[ωB97X-D3(BJ)] gas-phase MoO2Cl2 + Al(C2H5)3 ligand-exchange product complex before dissociation into MoO2(C2H5)Cl and Al(C2H5)2Cl, in the singlet electronic state: Mo-Cl distance (bond that the reaction breaks) = 2.71 Å, Mo-Cl Mayer bond order (bond that the reaction breaks) = 0.49, Al-C distance (bond that the reaction breaks) = 4.07 Å, Al-C Mayer bond order (bond that the reaction breaks) = 0.00, Mo-C distance (bond that the reaction forms) = 2.09 Å, Mo-C Mayer bond order (bond that the reaction forms) = 1.08
[ωB97X-D3(BJ)] gas-phase reaction MoOCl4 + Si(OH)(OSiH3)3 → MoO(OSi(OSiH3)3)Cl3 + HCl, second reactant: a molecular model of a lone silanol; surface modeled: silica: Mo-Cl distance (reacting bond in the first reactant) = 2.27 Å, Mo-Cl Mayer bond order (reacting bond in the first reactant) = 1.09, Hirshfeld charge on the Mo in the first reactant = 0.82 e, H-O distance (reacting bond in the second reactant) = 0.96 Å, H-O Mayer bond order (reacting bond in the second reactant) = 0.93
[PBE0-D3(BJ)] gaseous MoCl3: Mo-Cl distance (centre to ligand) = 2.239 Å, intrinsic atomic orbital charge on the central Mo = 1.01 e, Bader charge on the central Mo = 1.56 e
[ωB97X-D3(BJ)] gas-phase formation of Mo(SiH3)Cl3 and SiH3Cl from MoCl4 and Si2H6 by silylation: Mo-Cl distance (reacting bond in the first reactant) = 2.22 Å, Mo-Cl Mayer bond order (reacting bond in the first reactant) = 1.12, Hirshfeld charge on the Mo in the first reactant = 0.61 e, Si-Si distance (reacting bond in the second reactant) = 2.33 Å, Si-Si Mayer bond order (reacting bond in the second reactant) = 0.95, Hirshfeld charge on the Si at the reaction site in the second reactant = 0.2 e
[ωB97X-D3(BJ)] gas-phase reaction MoCl5 + SiH3OSiOSiH3 → Mo(SiCl(OSiH3)2)Cl4, second reactant: a molecular model of a twofold Si, which is a silylene; surface modeled: silica: Mo-Cl distance (reacting bond in the first reactant) = 2.28 Å, Mo-Cl Mayer bond order (reacting bond in the first reactant) = 1.13, Hirshfeld charge on the Mo in the first reactant = 0.65 e
[ωB97X-D3(BJ)] gas-phase protonolysis TS for MoCl5 + (CH3)3CNH2 → Mo((CH3)3CNH)Cl4 + HCl, doublet reaction channel: Mo-Cl distance (breaking bond) = 2.80 Å, Mo-Cl Mayer bond order (breaking bond) = 0.47, H-N distance (breaking bond) = 1.53 Å, H-N Mayer bond order (breaking bond) = 0.16, Mo-N distance (forming bond) = 1.99 Å, Mo-N Mayer bond order (forming bond) = 0.90
[ωB97X-D3(BJ)] gas-phase reaction MoCl5 + Si(OSiH3)3 → MoCl4 + SiCl(OSiH3)3, second reactant: a molecular model of an E′ centre, which is a threefold Si with an unpaired electron; surface modeled: silica: Mo-Cl distance (reacting bond in the first reactant) = 2.28 Å, Mo-Cl Mayer bond order (reacting bond in the first reactant) = 1.13, Hirshfeld charge on the Mo in the first reactant = 0.65 e